Computed values

We ran DD-PBE0 on HSE06 geometries on Sr at the Hf position paired with Ta at the Hf position in HfO<sub>2</sub> [No. 29] (charge -2, spin 1/2, about C1 symmetry, nucleus: Hf with 7 O at 1.95 to 2.28 Å, 3.96 Å from the atom with the most spin) (remark: hardly checked against measurements for such a metal; the electron may be partly the host's own; the isotropic part lacks core polarization) and found that its isotropic component of the ¹⁷⁷Hf hyperfine tensor is 6.72 MHz and its ¹⁷⁷Hf anisotropic hyperfine parameter b (A∥ = a + 2b) is 0.51 MHz.